orthorhombic NbRh5 (space group Cmmm), ε_biax = +2.4% in the (001) plane / DFT (PBEsol) / electronic density of states near the Fermi level (within about 0.2 eV): 0.891 states/eV per atom / E_strain: 21.50 meV atom⁻¹ / average of the two in-plane principal stresses (tension taken as positive): 9.631 GPa